Simulation summary

1. a-InGaZnO4 (low density, 5.24 g/cc), O atom (bonded to 2 In and 1 Zn at 1.90 to 2.08 Å), defect-free quenched configuration #8: r²SCAN with semicore states (remark: such values missed their lab check; a learned potential made the glass) quadrupole coupling C_Q of ¹⁷O 4.77 MHz